{"compound": "cubic boron nitride", "system": "Mg replacing B, q = -1", "method": "r2SCAN", "remark": "such values missed their lab check, which had only other elements", "initial-state B 1s binding-energy shift from the perfect crystal (mean over 12 atoms 2.6 Å from the defect's centre) [eV]": -0.75}